DFT results

Within DFT-PBEsol, ordered Mg0.5Zn0.5PbTe2 in Pmm2, #25 (remark: without LO-TO splitting) is found to have a highest phonon wavenumber at q = 0 (without LO–TO splitting) of 231 cm⁻¹.